rock-salt yttrium(III) nitride(001) surface, 14.7 Å slab by HSE06@PBE => ionization energy 3.96 eV
monoclinic TaVO5(010) surface (#11), 9.3 Å slab by r2SCAN+rVV10 => ionization energy 6.68 eV
rhombohedral GeCr2SiTe6 (#146), 2D slab, 2-layer by PBE+D3(BJ) => ionization energy 4.90 eV
rhombohedral BiAsSeTe2 (#160), 2D slab, 2-layer by optB86b-vdW (remark: doubtful) => ionization energy 5.14 eV
monoclinic SnZnSi2O6(001) surface (#15), 5.1 Å slab by r²SCAN => ionization energy 7.06 eV
MgTaNbO6 (P-421m), (100) surface, 9.5 Å film by PBE => ionization energy 7.71 eV
scandium(III) nitride, (001) thin film, ca. 9 Å thick, outermost scandium exchanged for indium by TPSS => ionization energy 3.87 eV
CdHgTe2, (11-20) film, about 7 Å thick ({110} on the underlying cubic axes), with S for the outermost Te by PBE => ionization energy 5.59 eV
MgZnO2, (010) thin film, approximately 11 Å in thickness, {10-10}-oriented with respect to the parent hexagonal axes by PBEsol => ionization energy 5.21 eV
tetragonal zirconium oxide(100) surface (#137), 9.0 Å slab by revPBE => ionization energy 4.84 eV
rock-salt MgSe (Fm-3m), (001) surface, 13.6 Å film by PW91 => ionization energy 5.26 eV
trigonal Pb2SnS2Se(11-20) surface (#156), 8.5 Å slab by r²SCAN => ionization energy 4.58 eV
zinc-blende aluminium arsenide(110) surface, 6.0 Å slab by PBEsol => ionization energy 5.38 eV; vs observed: AlAs (F-43m): ionisation energy 6 eV
hexagonal SiGe(0001) surface (#194), 19.3-Å-thick slab passivated with hydrogen by PBEsol => ionization energy 4.43 eV
rock-salt PbTe (Fm-3m), (110) surface, 11.6 Å film by PBE => ionization energy 4.60 eV; vs observed: PbTe (Fm-3m): ionisation energy 5 eV (photoemission threshold)
NaMo3S3 (P63/m), (0001) surface, 4.4 Å film by LDA => ionization energy 4.46 eV
MgSn3O4 (Pmm2), sheet, 1 layer by r2SCAN+D3(BJ) (remark: doubtful) => ionization energy 5.67 eV
NaBiTe2 (R-3m), (11-20) surface, 9.0 Å film by PBE => ionization energy 4.89 eV
wurtzite aluminum monophosphide(10-10) surface (#186), 16.7 Å slab by optB88-vdW => ionization energy 5.91 eV
orthorhombic Cd2ZnTe3(010) surface (#44), 6.7 Å slab by RPBE => ionization energy 5.07 eV
NbWReS6 (Cm), sheet, 1 layer by LDA => ionization energy 5.97 eV
indium(II) selenide, 2D slab by PBE0@PBE => ionization energy 6.15 eV
monoclinic WMoSe4 (#8), 2D slab, 2-layer by PBE+D3(BJ) (remark: doubtful) => ionization energy 5.01 eV
monoclinic HfPtS4 (#10), 2D slab, 2-layer by HSE06 (remark: doubtful: the cells may differ in a second way, such as a distortion that only some of them made, so their differences needn't come from the stated change) => ionization energy 6.63 eV